DFT results

La3Al3Ga2SnO14 (space group P321, #150); GW (G₀W₀@r2SCAN); calculated band gap 5.96 eV
SrAu4ZnIn, (100)-oriented film, about 7 Å thick; GGA-PBEsol; density of states within about 0.2 eV of the Fermi level 0.325 states/eV per atom
johachidolite CaAlB3O7, Cd incorporated on the Al sublattice, 1 in 4; GGA-PBEsol; substitution energy 7.37 eV
SrCaSi4(100) (space group I-4m2, #119), 6.5 Å film; HSE06; work function 3.55 eV
In3Ga5As8 (space group Pm, #6), Cd incorporated on the In sublattice (site 1 of 3), 1 in 6; r²SCAN; lattice constant a 7.188 Å; lattice constant b 4.079 Å; lattice constant c 13.71 Å; mean distance from the doped site to its 4 nearest neighbours 2.595 Å; change in volume per atom -0.244 %
Sc2CrReCSi2 (space group P1); SevenNet-l3i5 (machine-learned potential); volume 15.0 Å³/atom
NbRuGe (space group P-6m2, #187), neutral Ru on the Nb site, 36-atom cell, from the pure elements; r2SCAN+D3(BJ)-ATM (remark: doubtful); formation energy 1.11 eV
GaAlS3 (space group Cmc21, #36), neutral Al vacancy, 30-atom cell; LDA (remark: doubtful: the moment doesn't fit the electron count, so bands are partly filled on this k-mesh); net spin moment of the cell 1.682 μB; largest spin moment on one atom 0.239 μB
Ag9Cu3Sn4 (space group Pm, #6), Ge incorporated on the Sn sublattice (site 4 of 4), 1 in 8; SCAN+rVV10 (remark: doubtful: it includes the strain energy of another functional's geometry); substitution energy 0.31 eV
MgGeN2 (space group I-42d, #122); PET-OMAD-S (machine-learned potential); volume 11.8 Å³/atom
InGaSe3 (space group C2/m), sheet, 1 layer; r²SCAN (remark: doubtful: it includes the strain energy of another functional's geometry); formation energy -0.61 eV/atom
Mg5IrPd4(101) (space group P4/mmm, #123), 9.3 Å film; BEEF-vdW; work function 4.05 eV
CuAg3Al3 (space group R3, #146); PET-MAD-S 1.6 (machine-learned potential); volume 15.7 Å³/atom
Ba2MgAl7 (space group P-4m2, #115); r2SCAN+SOC; density of states within about 0.4 eV of the Fermi level 0.271 states/eV per atom
CeHg3 (space group P63/mmc, #194); GGA-PBEsol; formation energy -0.37 eV/atom
Pd6ZnBi (space group P4/mmm, #123), Mg incorporated on the Bi sublattice, 1 in 4; r²SCAN; lattice constant a 3.989 Å; lattice constant c 7.850 Å; mean distance from the doped site to its 12 nearest neighbours 2.820 Å; change in volume per atom -1.512 %
La5NiTe2(010) (space group Pbam, #55), 12.5 Å film; GGA-PBEsol; density of states within about 0.2 eV of the Fermi level 1.289 states/eV per atom
Nb2Cr3Co (space group R-3m, #166), neutral Cr on the Co site, 24-atom cell; GGA-PBEsol; mean outward shift of the defect site's first shell of neighbours 0.008 Å; largest shift of a host atom 0.014 Å
Ta2NbIn2S6 (space group C2, #5), Cl incorporated on the S sublattice, 1 in 18; HSE06 (remark: doubtful: it includes the strain energy of another functional's geometry); substitution energy -0.01 eV
La2AuZnSi2 (space group P-6m2, #187); OFR2; calculated band gap 0.00 eV
NbCrN (space group P4/nmm, #129), neutral interstitial B atom, 24-atom cell, from the pure elements; r²SCAN; formation energy 1.81 eV
CaIrO3-type MgGeO3(110), 5.4 Å film; r²SCAN; ionization energy 6.20 eV
PtNiCu2 (space group I4/mmm, #139), Mn incorporated on the Ni sublattice, 1 in 8; r²SCAN (remark: doubtful); density of states within about 0.4 eV of the Fermi level 0.941 states/eV per atom; spin polarisation near the Fermi level -14.90 %; net spin moment of the cell 5.682 μB; largest spin moment on one atom 4.022 μB
MgZn3In4As4Se4 (space group R3m, #160); PET-OMat-S (machine-learned potential); elastic Debye temperature 239.6 K
Cs2NiBr5(100) (space group I4mm, #107), 15.0 Å film; r2SCAN+rVV10; largest spin moment on one atom 0.926 μB
PtAu4Ag (space group Cmc21, #36); EAM (force field) (remark: without LO-TO splitting); highest zone-center phonon frequency 159 cm-1
SrMnTeO6 (space group P312, #149), neutral O vacancy, 27-atom cell; PBEsol+DMFT; largest lasting moment of a d shell in the paramagnet 3.080 μB; largest instantaneous moment of a d shell 3.280 μB
Sc4ZrCu (space group P4/mmm, #123), Zn incorporated on the Cu sublattice, 1 in 4; vdW-DF3-opt1; density of states within about 0.4 eV of the Fermi level 1.340 states/eV per atom
La3FeC3(001) (space group Cmcm, #63), 8.2 Å film; r²SCAN (remark: doubtful); work function 3.02 eV
Ca2RuZn6 (space group P-3m1), (0001) surface, 5.8 Å film; LDA (remark: doubtful: it includes the strain energy of another functional's geometry); surface energy 1.30 J/m2
CsLiCl2(001) (space group P4/nmm, #129), 9.4 Å film; r²SCAN; surface energy 0.10 J/m2
VPdAu (space group I4mm); GGA-PBEsol; formation energy -0.16 eV/atom